Q: What does r2SCAN+rVV10 give for a shorted capacitor of tetragonal (P4mm) PbTiO3 (001) between Rh(001) electrodes (17 cation planes thick, ending in PbO, fcc Rh strained to fit the film, abrupt single-domain model, at the interface that the polarization points toward) (remark: not checked against measurements)?
A: The surface density of contacts between the film's Pb and the electrode's Rh is 6.6 per nm², the shortest distance from a film lead atom to an electrode rhodium atom is 2.65 angstrom and the ⟨d⟩ of Pb(film)–Rh(electrode) contacts is 2.65 angstrom.